DFT results

HgBe$_{4}$S$_{5}$ (I$\bar{4}$m2), -3% uniaxial deformation along [110] by PBE0 => calculated direct band gap 3.760 eV
PdAuCuSn$_{2}$ (P3m1) by PBEsol => V/N 18.8 Å³ per atom
red lead (Pb$_{3}$O$_{4}$) (Pbam), (100) biaxial strain, ε = -0.75% by r2SCAN => frequency of the lowest Γ-point optical mode (negative values denote imaginary frequencies) 31.59 cm-1, mean electronic dielectric constant ε$_{∞}$ 5.925, static refractive index n(0) averaged over directions 2.434; vs experimental value: unstrained Pb3O4 (P42/mbc): refractive index = 2.4 (pigment, visible light)
SrPtGa$_{3}$ (I4mm) by HSE12s => calculated energy band gap 0.00 eV
TaIr$_{5}$ (Cmmm), (001) biaxial strain, ε = -0.75% by PBEsol => density of electronic states g(E) within roughly 0.2 eV on either side of the Fermi level 0.592 states/eV per atom, E$_{strained}$ − E$_{unstrained}$ 3.287 meV atom⁻¹, average of the two in-plane principal stresses (tension taken as positive) -4.901 GPa
Cd$_{2}$Zn$_{2}$Se$_{3}$Te (C2) by r2SCAN => frequency of the lowest Γ-point optical mode (negative values denote imaginary frequencies) 48.82 cm-1
Mg$_{4}$Cd$_{2}$Te$_{5}$Se (P1) by r2SCAN => V/N 33.0 Å³ per atom
SrOs2O6 (P-31m) by r2SCAN-L => V/N 14.1 Å³ per atom
Zr$_{4}$N$_{3}$O (Cmmm) by MACE-MPA-0 (machine-learned potential) => V/N 12.4 Å³ per atom
TaNi$_{5}$ (Cmmm) by HISS => density of electronic states g(E) within roughly 0.2 eV on either side of the Fermi level 0.369 states/eV per atom
Al$_{2}$TeSe$_{4}$ (I4/m) by AK13 => mean electronic dielectric constant ε$_{∞}$ 6.652, static refractive index n(0) averaged over directions 2.579
Y$_{3}$Ru$_{2}$In (P4/mmm) by SOGGA => V/N 21.0 Å³ per atom
Ti$_{2}$WNi (Fm$\bar{3}$m) by HSEsol+SOC (remark: without LO-TO splitting) => maximum zone-center phonon frequency (no LO-TO splitting) 290 cm-1
Br$_{2}$ICl (C2/m), (001) biaxial strain, ε = +1.5% by r2SCAN+D3(BJ) (remark: doubtful: it relaxed to a cell whose proportions differ from the given one's by over 8%) => frequency of the lowest Γ-point optical mode (negative values denote imaginary frequencies) 29.69 cm-1
La$_{4}$Pb$_{3}$SiO$_{4}$ (I4mm) by LDA (remark: doubtful) => density of electronic states g(E) within roughly 0.4 eV on either side of the Fermi level 0.331 states/eV per atom
Pd4AuCu (P4/mmm) by PBEsol => V/N 14.4 Å³ per atom
HfMo$_{3}$C$_{2}$N$_{2}$ (P3m1) by r2SCAN => V/N 10.7 Å³ per atom
alpha-tin monosulfide (Pnma), (001) biaxial strain, ε = -1.5% by r2SCAN => E$_{strained}$ − E$_{unstrained}$ 1.419 meV atom⁻¹, average of the two in-plane principal stresses (tension taken as positive) -0.603 GPa
NbRuAl (Cmcm), on the lattice of ZrRuAl by TM => density of electronic states g(E) within roughly 0.2 eV on either side of the Fermi level 0.577 states/eV per atom
Sr$_{2}$LaNi (P4mm), constrained to the Ca$_{2}$LaNi lattice by LDA => density of electronic states g(E) within roughly 0.2 eV on either side of the Fermi level 0.859 states/eV per atom, mean carrier speed at the Fermi energy 2.552 10⁵ m/s
Ca$_{2}$LaInN (P4/mmm) by r2SCAN+SOC => density of electronic states g(E) within roughly 0.2 eV on either side of the Fermi level 0.865 states/eV per atom
Ti$_{8}$ZnPt$_{3}$ (C2/m) by SevenNet-l3i5 (machine-learned potential) => G$_{H}$ 36.90 GPa, aggregate Young's modulus Y (VRH) 102.5 GPa, highest Γ-point phonon frequency of the simulation cell 271.0 cm-1, Ti$_{2}$Pt–Ti$_{2}$Zn mixing energy (I4/mmm endmembers as reference) 10.79 meV atom⁻¹, Poisson's ratio (Voigt–Reuss–Hill average) 0.389, aggregate compressional wave velocity V$_{P}$ 4.775 km s⁻¹
V8SiGe3 (P422) by HSE06 (remark: without LO-TO splitting) => maximum zone-center phonon frequency (no LO-TO splitting) 432 cm-1
monoclinic WO3 (P21/c) by PBEsol => calculated direct band gap 1.440 eV; vs experimental value: smallest direct gap = 3.5 eV (direct optical gap, photoelectrochemical)
NbCuNi$_{6}$ (Cmmm) by SevenNet-l3i5 (machine-learned potential) => formation energy -0.15 eV atom⁻¹
Ag$_{5}$Sn (C2), (100) biaxial strain, ε = -3% by LDA => density of electronic states g(E) within roughly 0.2 eV on either side of the Fermi level 0.269 states/eV per atom, average of the two in-plane principal stresses (tension taken as positive) -5.094 GPa
potassium metagallate (KGaO$_{2}$) (P6$_{3}$/mmc) by LDA (remark: without LO-TO splitting) => maximum zone-center phonon frequency (no LO-TO splitting) 601 cm-1
CsH2N (Cm), +2% biaxial strain in the (100) plane by PET-MAD-S 1.6 (machine-learned potential) (remark: doubtful: it relaxed to a cell whose proportions differ from the given one's by over 8%; without LO-TO splitting) => maximum zone-center phonon frequency (no LO-TO splitting) 3445 cm-1
MgPb5SSe5 (P2/m), +3% biaxial strain in the (001) plane by r2SCAN (remark: without LO-TO splitting) => maximum zone-center phonon frequency (no LO-TO splitting) 203 cm-1
Y3ScP4 (Pm-3m) by HSE06 (remark: doubtful: it includes the strain energy of another functional's geometry) => ScP–YP mixing energy (Fm$\bar{3}$m endmembers as reference) 37.02 meV atom⁻¹
TaRh$_{2}$Zn (I4/mmm) by HSE06 => density of electronic states g(E) within roughly 0.2 eV on either side of the Fermi level 0.241 states/eV per atom, mean carrier speed at the Fermi energy 7.931 10⁵ m/s, G$_{H}$ 98.34 GPa, aggregate Young's modulus Y (VRH) 259.6 GPa, elastic stiffness coefficient c$_{11}$ 315.0 GPa, elastic stiffness coefficient c$_{12}$ 187.2 GPa
Ba$_{5}$MgS$_{6}$ (C2/m) by PBEsol (remark: doubtful) => average electron effective mass 0.46 m_0